4-atom Bi nanocluster on the (0001) face of 4H-SiC, with one hydrogen atom bound to each outermost silicon atom, without surface reaction by r²SCAN+rVV10 (remark: this method missed its lab check) => energy difference between heaped or upright and flat-lying structures (former minus latter) -1.51 eV
6-atom Mg nanocluster on a single-layer 1T-HfS₂ nanosheet, without surface reaction by HSE06+D3(BJ)//r²SCAN+rVV10 (remark: the same calculation in r2SCAN+rVV10 missed its lab check; the flat form isn't level) => energy difference between heaped or upright and flat-lying structures (former minus latter) -0.55 eV
a 2-atom W cluster on graphene, unreacted with the surface by GGA-PBEsol (remark: the same calculation in r2SCAN+rVV10 missed its lab check) => energy difference between heaped or upright and flat-lying structures (former minus latter) -0.12 eV
Mo_3 supported on adsorbate-free hexagonal-phase La₂O₃(0001), without surface reaction by rev-vdW-DF2 (remark: the same calculation in r2SCAN+rVV10 missed its lab check) => energy difference between heaped or upright and flat-lying structures (former minus latter) 1.55 eV
Co_6 cluster on monolayer MoTe₂, without surface reaction by GGA-PBEsol (remark: the same calculation in r2SCAN+rVV10 missed its lab check; an atom lies within the surface; a larger cell may hold a lower, longer shape; rests on an intact structure that is metastable against reacting with the surface; the flat form isn't level) => energy difference between heaped or upright and flat-lying structures (former minus latter) -1.01 eV
Mn cluster of 2 atoms on the Si(111) surface, each top Si site bearing a single CH₃, without surface reaction by r²SCAN+rVV10 (remark: this method missed its lab check; may include a change of the surface itself; an atom lies within the surface; rests on an intact structure that is metastable against reacting with the surface; the flat form isn't level) => energy difference between heaped or upright and flat-lying structures (former minus latter) -0.76 eV
Mg_2 on clean β-Si₃N₄(0001), without surface reaction by HSE06+D3(BJ)//r²SCAN+rVV10 (remark: the same calculation in r2SCAN+rVV10 missed its lab check; the surface is metastable, as it has a lower form) => energy difference between heaped or upright and flat-lying structures (former minus latter) 3.31 eV
3-atom magnesium cluster on the bare (110) surface of rutile TiO₂, without surface reaction by GGA-PBEsol (remark: the same calculation in r2SCAN+rVV10 missed its lab check; the program warned about an electronic state; depends on the slab's thickness) => energy difference between heaped or upright and flat-lying structures (former minus latter) 0.91 eV
a 6-atom Cu cluster on bare InP(110), unreacted with the surface by r²SCAN+rVV10 (remark: this method missed its lab check; may include a change of the surface itself; an atom lies within the surface; the two forms lie at unlike depths, so it's no preference of shape; rests on an intact structure that is metastable against reacting with the surface; the flat form isn't level) => energy difference between heaped or upright and flat-lying structures (former minus latter) 0.25 eV
Zn_4 cluster on the clean TaC(100) surface, without surface reaction by GGA-PBEsol (remark: the same calculation in r2SCAN+rVV10 missed its lab check) => energy difference between heaped or upright and flat-lying structures (former minus latter) 0.89 eV
Re_2 cluster on the clean RuAl(110) surface, without surface reaction by GGA-PBEsol (remark: the same calculation in r2SCAN+rVV10 missed its lab check) => energy difference between heaped or upright and flat-lying structures (former minus latter) 3.71 eV
a 3-atom Re cluster on Rh(111), unreacted with the surface by RPBE (remark: the same calculation in r2SCAN+rVV10 missed its lab check) => energy difference between heaped or upright and flat-lying structures (former minus latter) 1.63 eV